Calculated properties

When one Ar atom in amorphous-phase Si4O5N2 is calculated with r²SCAN+rVV10 (remark: not checked against measurements; a learned potential made the glass), the energy of solution at the energetically preferred site (w.r.t. the free gas, negative means bound, median of 5 model cells) is -0.10 eV and the median of the minimum-energy-site solution energies of 5 cells (ZPVE included, free gas as reference, negative means bound) is -0.08 eV.

We ran r²SCAN on r²SCAN+rVV10 geometries on one HF molecule in hydrogenated a-C containing 36 atom % H (C96H54 supercell) (remark: not checked against measurements; the glass is a bond-switching model) and found that its energy of solution at the energetically preferred site (w.r.t. the free gas, negative means bound, median of 5 model cells) is -0.43 eV.

When one H2 molecule in low-density non-crystalline SiO2 is calculated with PBE0-D3(BJ) on r²SCAN+rVV10 geometries (remark: not checked against measurements; the glass is a bond-switching model), the energy of solution at the energetically preferred site (w.r.t. the free gas, negative means bound, median of 5 model cells) is -0.14 eV.

When one NH3 molecule in amorphous sp²-bonded BN is calculated with r²SCAN+rVV10 (remark: not checked against measurements; the glass is a bond-switching model; for the intact gas, which may also react with the glass; in some cells counted from a lower form of the glass), the energy of solution at the energetically preferred site (w.r.t. the free gas, negative means bound, median of 5 model cells) is -1.56 eV and the median of the minimum-energy-site solution energies of 5 cells (ZPVE included, free gas as reference, negative means bound) is -1.38 eV.

We ran rev-vdW-DF2 on r²SCAN+rVV10 geometries on one H2O molecule in organosilicate glass (SiCOH) with CH3/Si = 1 (Si22C22O33H66 model) (remark: not checked against measurements; the glass is a bond-switching model) and found that its energy of solution at the energetically preferred site (w.r.t. the free gas, negative means bound, median of 5 model cells) is -0.51 eV.

When one HCl molecule in Si42C10O64 model of amorphous silicon oxycarbide containing 9 at.% carbon and no hydrogen is calculated with PBE0-D3(BJ) on r²SCAN+rVV10 geometries (remark: not checked against measurements; the glass is a bond-switching model; for the intact gas, which may also react with the glass), the energy of solution at the energetically preferred site (w.r.t. the free gas, negative means bound, median of 5 model cells) is -0.48 eV.

When one Kr atom in a-SiCN:H (21 at.% H, Si46N32C26H28) is calculated with rev-vdW-DF2 on r²SCAN+rVV10 geometries (remark: not checked against measurements; the glass is a bond-switching model; in some cells counted from a lower form of the glass), the energy of solution at the energetically preferred site (w.r.t. the free gas, negative means bound, median of 5 model cells) is -0.25 eV.

When one HF molecule in a-SiO2 (1 OH per 6 Si, Si36O75H6 supercell) is calculated with r²SCAN+rVV10 (remark: not checked against measurements; the glass is a bond-switching model), the energy of solution at the energetically preferred site (w.r.t. the free gas, negative means bound, median of 5 model cells) is -0.73 eV and the median of the minimum-energy-site solution energies of 5 cells (ZPVE included, free gas as reference, negative means bound) is -0.64 eV.

When one CO2 molecule in borophosphosilicate glass (BPSG) with 3 B and 2 P atoms per 14 Si atoms (Si28B6P4O75 cell) is calculated with r²SCAN+rVV10 (remark: not checked against measurements; the glass is a bond-switching model), the energy of solution at the energetically preferred site (w.r.t. the free gas, negative means bound, median of 5 model cells) is -0.48 eV and the median of the minimum-energy-site solution energies of 5 cells (ZPVE included, free gas as reference, negative means bound) is -0.46 eV.

When one Ne atom in a-SiCN:H (39 at.% H, Si36N22C28H54) is calculated with r²SCAN on r²SCAN+rVV10 geometries (remark: not checked against measurements; the glass is a bond-switching model), the energy of solution at the energetically preferred site (w.r.t. the free gas, negative means bound, median of 5 model cells) is -0.05 eV.

We ran r²SCAN+rVV10 on one H2O molecule in amorphous SiBCN with 8% H (modelled as Si28B24N54C8H10) (remark: not checked against measurements; the glass is a bond-switching model; for the intact gas, which may also react with the glass) and found that its energy of solution at the energetically preferred site (w.r.t. the free gas, negative means bound, median of 5 model cells) is -0.98 eV and its median of the minimum-energy-site solution energies of 5 cells (ZPVE included, free gas as reference, negative means bound) is -0.87 eV.

We ran r²SCAN on r²SCAN+rVV10 geometries on one H2 molecule in 7 at.% F-doped silica glass (SiOF) modeled as Si36F8O68 (remark: not checked against measurements; the glass is a bond-switching model) and found that its energy of solution at the energetically preferred site (w.r.t. the free gas, negative means bound, median of 5 model cells) is -0.04 eV.

We ran PBE0-D3(BJ) on r²SCAN+rVV10 geometries on one Ar atom in amorphous-phase Nb2O5 (remark: not checked against measurements; a learned potential made the glass) and found that its energy of solution at the energetically preferred site (w.r.t. the free gas, negative means bound, median of 5 model cells) is 0.13 eV.

We ran r²SCAN+rVV10 on one Ne atom in amorphous-phase Al2O3 (remark: not checked against measurements; a learned potential made the glass) and found that its energy of solution at the energetically preferred site (w.r.t. the free gas, negative means bound, median of 5 model cells) is 0.14 eV and its median of the minimum-energy-site solution energies of 5 cells (ZPVE included, free gas as reference, negative means bound) is 0.17 eV.

We ran r²SCAN+rVV10 on one NO molecule in Si44N62H26 model of a-SiN:H with 20% hydrogen content (remark: not checked against measurements; the glass is a bond-switching model; the search can miss sites where the gas takes an electron or reacts; in some cells a lower site may be missing) and found that its energy of solution at the energetically preferred site (w.r.t. the free gas, negative means bound, median of 5 model cells) is -0.17 eV and its median of the minimum-energy-site solution energies of 5 cells (ZPVE included, free gas as reference, negative means bound) is -0.14 eV.